Computed values

r2SCAN gives MnPt5 in Cmmm a ratio of the second-largest to the largest principal plasma energy of 0.92, an α$_{sol}$ (flat surface) of 29 %, a light transmittance τ$_{v}$ of a layer of thickness 200 nm under daylight illumination of 0.00 %, a −Re(ε)/Im(ε) at a wavelength of 555 nm of 0.50, a reflectivity R(λ = 555 nm) of 67 % and a variation of reflectance R with polarisation at 555 nm of 1 points.

r2SCAN+rVV10 gives PtAu$_{2}$Sn$_{4}$ in R$\bar{3}$m a ratio of the second-largest to the largest principal plasma energy of 1, an α$_{sol}$ (flat surface) of 30 %, a light transmittance τ$_{v}$ of a layer of thickness 10 nm under daylight illumination of 17 %, a −Re(ε)/Im(ε) at a wavelength of 633 nm of 0.35, a reflectivity R(λ = 633 nm) of 64 % and a variation of reflectance R with polarisation at 633 nm of 10 points.

r2SCAN+rVV10 gives Ti$_{4}$CN$_{3}$ in R$\bar{3}$m a ratio of the second-largest to the largest principal plasma energy of 1, an α$_{sol}$ (flat surface) of 36 %, a light transmittance τ$_{v}$ of a layer of thickness 10 nm under daylight illumination of 61 %, a −Re(ε)/Im(ε) at a wavelength of 633 nm of 0.70, a reflectivity R(λ = 633 nm) of 48 % and a variation of reflectance R with polarisation at 633 nm of 4 points.

r2SCAN gives Ca$_{3}$Pt$_{4}$Al$_{7}$ in C2/m a ratio of the second-largest to the largest principal plasma energy of 0.71, an α$_{sol}$ (flat surface) of 33 %, a light transmittance τ$_{v}$ of a layer of thickness 10 nm under daylight illumination of 26 %, a −Re(ε)/Im(ε) at a wavelength of 633 nm of 0.62, a reflectivity R(λ = 633 nm) of 66 % and a variation of reflectance R with polarisation at 633 nm of 7 points.

r2SCAN gives Ti3VC4 in R-3m a ratio of the second-largest to the largest principal plasma energy of 1, an α$_{sol}$ (flat surface) of 49 %, a light transmittance τ$_{v}$ of a layer of thickness 200 nm under daylight illumination of 0.00 %, a −Re(ε)/Im(ε) at a wavelength of 555 nm of 0.00, a reflectivity R(λ = 555 nm) of 48 % and a variation of reflectance R with polarisation at 555 nm of 0 points.

r2SCAN gives Sc$_{2}$TeS in R3m (remark: only rough, in a semimetal) a ratio of the second-largest to the largest principal plasma energy of 1.

r2SCAN gives Zr$_{2}$TaTe$_{6}$ in C2/m a ratio of the second-largest to the largest principal plasma energy of 0.97, an α$_{sol}$ (flat surface) of 59 %, a light transmittance τ$_{v}$ of a layer of thickness 10 nm under daylight illumination of 62 %, a −Re(ε)/Im(ε) at a wavelength of 633 nm of 0.00, a reflectivity R(λ = 633 nm) of 38 % and a variation of reflectance R with polarisation at 633 nm of 14 points.

r2SCAN gives TiTa$_{2}$Mo in Immm a ratio of the second-largest to the largest principal plasma energy of 0.80, an α$_{sol}$ (flat surface) of 37 %, a light transmittance τ$_{v}$ of a layer of thickness 200 nm under daylight illumination of 0.00 %, a −Re(ε)/Im(ε) at a wavelength of 555 nm of 0.00, a reflectivity R(λ = 555 nm) of 50 % and a variation of reflectance R with polarisation at 555 nm of 10 points.

r2SCAN gives Co$_{4}$Ga$_{3}$Ge in R3 a ratio of the second-largest to the largest principal plasma energy of 0.98, an α$_{sol}$ (flat surface) of 47 %, a light transmittance τ$_{v}$ of a layer of thickness 200 nm under daylight illumination of 0.00 %, a −Re(ε)/Im(ε) at a wavelength of 555 nm of 0.04, a reflectivity R(λ = 555 nm) of 52 % and a variation of reflectance R with polarisation at 555 nm of 2 points.

r2SCAN gives Fe$_{3}$Co$_{7}$ in P4/mmm a ratio of the second-largest to the largest principal plasma energy of 1, an α$_{sol}$ (flat surface) of 34 %, a light transmittance τ$_{v}$ of a layer of thickness 10 nm under daylight illumination of 27 %, a −Re(ε)/Im(ε) at a wavelength of 250 nm of 1.09, a reflectivity R(λ = 250 nm) of 61 % and a variation of reflectance R with polarisation at 250 nm of 1 points.

r2SCAN+rVV10 gives NbCrGe in P$\bar{6}$2m a ratio of the second-largest to the largest principal plasma energy of 0.69, an α$_{sol}$ (flat surface) of 46 %, a light transmittance τ$_{v}$ of a layer of thickness 10 nm under daylight illumination of 17 %, a −Re(ε)/Im(ε) at a wavelength of 633 nm of 0.00, a reflectivity R(λ = 633 nm) of 52 % and a variation of reflectance R with polarisation at 633 nm of 7 points.

r2SCAN gives Fe$_{2}$CoB$_{2}$ in Cmmm a ratio of the second-largest to the largest principal plasma energy of 0.94, an α$_{sol}$ (flat surface) of 42 %, a light transmittance τ$_{v}$ of a layer of thickness 10 nm under daylight illumination of 28 %, a −Re(ε)/Im(ε) at a wavelength of 633 nm of 0.00, a reflectivity R(λ = 633 nm) of 46 % and a variation of reflectance R with polarisation at 633 nm of 0 points.

r2SCAN gives DyMn$_{2}$Si$_{2}$ in I4/mmm a ratio of the second-largest to the largest principal plasma energy of 0.88, an α$_{sol}$ (flat surface) of 48 %, a light transmittance τ$_{v}$ of a layer of thickness 10 nm under daylight illumination of 28 %, a −Re(ε)/Im(ε) at a wavelength of 633 nm of 0.00, a reflectivity R(λ = 633 nm) of 49 % and a variation of reflectance R with polarisation at 633 nm of 0 points.

r2SCAN predicts that PrAgSb$_{2}$ in P4/nmm has a ratio of the second-largest to the largest principal plasma energy of 1, an α$_{sol}$ (flat surface) of 47 %, a light transmittance τ$_{v}$ of a layer of thickness 10 nm under daylight illumination of 29 %, a −Re(ε)/Im(ε) at a wavelength of 633 nm of 0.00, a reflectivity R(λ = 633 nm) of 45 % and a variation of reflectance R with polarisation at 633 nm of 2 points.

r2SCAN gives Th2Rh2Cd in P4/mbm a ratio of the second-largest to the largest principal plasma energy of 0.86, an α$_{sol}$ (flat surface) of 38 %, a light transmittance τ$_{v}$ of a layer of thickness 10 nm under daylight illumination of 22 %, a −Re(ε)/Im(ε) at a wavelength of 633 nm of 0.21, a reflectivity R(λ = 633 nm) of 60 % and a variation of reflectance R with polarisation at 633 nm of 2 points.

r2SCAN predicts that Cu$_{6}$Au$_{5}$Si in Immm has a ratio of the second-largest to the largest principal plasma energy of 0.97, an α$_{sol}$ (flat surface) of 25 %, a light transmittance τ$_{v}$ of a layer of thickness 10 nm under daylight illumination of 37 %, a −Re(ε)/Im(ε) at a wavelength of 633 nm of 1.37, a reflectivity R(λ = 633 nm) of 74 % and a variation of reflectance R with polarisation at 633 nm of 10 points.